We ran rev-vdW-DF2 on Bi2RuFeO6 (Pmm2) (-0.5% biaxial strain in the (100) plane) (remark: doubtful) and found that its maximum first-shell bond length around oxygen is 2.266 Å and its strain along the (100) plane normal is 0.438 %. When ordered Sn₀.₅Si₀.₅O₂ (Pmn2₁) (biaxial ε∥ = +0.5%, (001) plane) is calculated with PBE, the maximum first-shell bond length around oxygen is 2.119 Å and the strain along the (001) plane normal is -0.529 %. When LaHfNO2 (Pmma) is calculated with r2SCAN, the maximum first-shell bond length around oxygen is 2.150 Å. We ran LDA on SrTaNb₂O₆ (Amm2) (biaxial ε∥ = -1%, (100) plane) and found that its maximum first-shell bond length around oxygen is 2.155 Å and its strain along the (100) plane normal is 0.887 %. When ordered Zr₀.₂₅Ti₀.₇₅O₂ (C2/m) (pressurized to 6 GPa) is calculated with LDA, the maximum first-shell bond length around oxygen is 2.054 Å and the (V − V0)/V0 is -2.407 %. We ran PBE on ordered Hf₀.₅Ti₀.₅O₂ (Pmn2₁) and found that its maximum first-shell bond length around oxygen is 2.092 Å. When Zr2TiGeO8 (Cm) (at 10 GPa) is calculated with r2SCAN, the maximum first-shell bond length around oxygen is 2.149 Å and the (V − V0)/V0 is -5.607 %. We ran PBEsol on ferroelectric sodium nitrite (uniaxially strained by +0.8% along [001]) and found that its maximum first-shell bond length around oxygen is 1.267 Å and its mean lateral strain ε_lat is -0.152 %. When monoclinic TiO (C2/m) (-1% biaxial strain in the (001) plane) is calculated with PBE, the maximum first-shell bond length around oxygen is 2.151 Å and the strain along the (001) plane normal is 0.761 %. When GaAlO₃ (Cm) (biaxial ε∥ = -1.5%, (001) plane) is calculated with PBEsol, the maximum first-shell bond length around oxygen is 2.032 Å and the strain along the (001) plane normal is 0.985 %. When lithium ditungstate (Li₂W₂O₇) (P1̄) (biaxial ε∥ = +2%, (001) plane) is calculated with r2SCAN, the maximum first-shell bond length around oxygen is 2.157 Å and the strain along the (001) plane normal is -1.965 %. We ran PBE on NaLi3Ta2Nb2O12 (Cm) (-1.5% biaxial strain in the (001) plane) and found that its maximum first-shell bond length around oxygen is 2.476 Å and its strain along the (001) plane normal is 1.303 %. We ran PBE on PbAl2HfO6 (Imm2) (-2% biaxial strain in the (010) plane) and found that its maximum first-shell bond length around oxygen is 2.136 Å and its strain along the (010) plane normal is 2.212 %. We ran PBE on LuGa2AlO6 (Cm) (+3% biaxial strain in the (001) plane) and found that its maximum first-shell bond length around oxygen is 2.283 Å and its strain along the (001) plane normal is -1.499 %. When Sr₂RuSnO₆ (C2/m) (biaxial ε∥ = +1%, (100) plane) is calculated with PBE, the maximum first-shell bond length around oxygen is 2.115 Å and the strain along the (100) plane normal is -0.721 %. When LiLa₂TaO₆ (P2₁/c) (biaxial ε∥ = -2%, (001) plane) is calculated with PBEsol, the maximum first-shell bond length around oxygen is 2.462 Å and the strain along the (001) plane normal is 1.984 %. We ran PBE on TiRuO₄ (Cmmm) (biaxial ε∥ = -3%, (100) plane) and found that its maximum first-shell bond length around oxygen is 2.002 Å and its strain along the (100) plane normal is 1.027 %. When GeSiN₂O (Cm) (uniaxially strained by +1% along [010]) is calculated with PBE, the maximum first-shell bond length around oxygen is 1.779 Å and the mean lateral strain ε_lat is -0.234 %. When germanium dioxide (GeO₂) (C222₁) is calculated with PBEsol, the maximum first-shell bond length around oxygen is 1.756 Å. When ordered K₀.₅Rb₁.₅NiO₂ (Amm2) (biaxial ε∥ = -1.2%, (001) plane) is calculated with PBE, the maximum first-shell bond length around oxygen is 1.703 Å and the strain along the (001) plane normal is 0.709 %. When M'-YTaO4 (P2/c) (+2% uniaxial strain along [010]) is calculated with PBE, the maximum first-shell bond length around oxygen is 2.002 Å and the mean lateral strain ε_lat is -0.339 %. When BaCa₂Ti₃O₉ (Cmmm) (pressurized to 1.5 GPa) is calculated with r2SCAN, the maximum first-shell bond length around oxygen is 1.967 Å and the (V − V0)/V0 is -0.773 %. When HfTa₃O₈ (Pmmm) is calculated with PBEsol, the maximum first-shell bond length around oxygen is 2.084 Å. When indium oxide (In₂O₃) (Pbca) (biaxial ε∥ = +3%, (001) plane) is calculated with PBE, the maximum first-shell bond length around oxygen is 2.390 Å and the strain along the (001) plane normal is -2.800 %.